Simulation summary

crystal & space group & theory & result \\
\hline
ordered Si0.125Ge0.875 & No. 215 & HSE06@PBE & calculated band-gap energy 0.8 eV \\
Bi3Se4 & R-3m & PBE+D3(BJ) & DOS within ~0.4 eV of E_F 0.339 states/eV per atom \\